Calculated properties

r2SCAN+rVV10 gives ScGeTe (I4/mmm) a ΔE_f of -0.87 eV per atom.

PBE predicts that tetragonal RuLu2 (I4/mcm) has a ΔE_f of -0.38 eV per atom.

r2SCAN+rVV10 predicts that perovskite SnCaO3 has a ΔE_f of -2.58 eV per atom.

BEEF-vdW predicts that tetragonal ordered PaCBr0.5Cl0.5 (P4mm) has a ΔE_f of -1.06 eV per atom.

r2SCAN+rVV10 gives trigonal BaGePoO6 (P312) a ΔE_f of -1.77 eV per atom.

In the lab, InN (P63mc) shows a formation enthalpy of -17.6 kJ/mol (wurtzite, 298 K). r2SCAN+rVV10 gives InN a ΔE_f of -0.15 eV per atom.

r2SCAN gives LaNiBC (P4/nmm) a ΔE_f of -0.40 eV per atom.

r2SCAN+rVV10 gives LiBaSb (P63/mmc) a ΔE_f of -1.15 eV per atom.

r2SCAN gives cubic InLa3C (Pm-3m) a ΔE_f of -0.46 eV per atom.

r2SCAN gives monoclinic Ni2YTb2 (C2/m) a ΔE_f of -0.33 eV per atom.

r2SCAN gives rhombohedral Ni4LaCa (R-3m) a ΔE_f of -0.20 eV per atom.

PBE predicts that tetragonal Ru2RbP2 (I4/mmm) has a ΔE_f of -0.63 eV per atom.

r2SCAN predicts that cubic Pd3Sr (Pm-3m) has a ΔE_f of -0.37 eV per atom.

r2SCAN gives hexagonal BeCaSi (P63/mmc) a ΔE_f of -0.40 eV per atom.

r2SCAN predicts that Cs3YAsO3(AsO4) (P3m1) has a ΔE_f of -2.19 eV per atom.

r2SCAN predicts that tetragonal ScTbH4 (P4/mmm) has a ΔE_f of -0.76 eV per atom.

r2SCAN gives monoclinic GaZnNa3O4 (Pc) a ΔE_f of -1.66 eV per atom.

PBE predicts that monoclinic NiTh (P21/m) has a ΔE_f of -0.44 eV per atom.

r2SCAN+rVV10 predicts that tetragonal Ru2NaAs2 (I4/mmm) has a ΔE_f of -0.40 eV per atom.

r2SCAN predicts that orthorhombic ScOF (Pca21) has a ΔE_f of -4.06 eV per atom.

r2SCAN+rVV10 predicts that orthorhombic ZnBaCl4 (Pbcn) has a ΔE_f of -2.23 eV per atom.

r2SCAN gives tetragonal TiBaRa2O5 (I4/mcm) a ΔE_f of -3.07 eV per atom.

r2SCAN predicts that tetragonal Al5CuMo2 (P42/nnm) has a ΔE_f of -0.33 eV per atom.

r2SCAN gives ScHf10N12 (C2/m) a ΔE_f of -1.95 eV per atom.